First-principles data

| compound | symmetry | theory | result |
|---|---|---|---|
| Co₃NiPt₄Se₁₆ | P1 | r2SCAN+rVV10 | mean bond length at the Ni site for 6-fold coordination 2.407 Å |
| NiMo₃Al₂B₄ | Cm | DFT-r2SCAN | mean bond length at the Ni site for 6-fold coordination 2.276 Å; mean bond length at the Mo site for 6-fold coordination 2.303 Å |
| Ba₄Co₃NiGa₈ | Cm | DFT-r2SCAN | mean bond length at the Ni site for 6-fold coordination 2.477 Å; mean bond length at the Co site for 6-fold coordination 2.458 Å |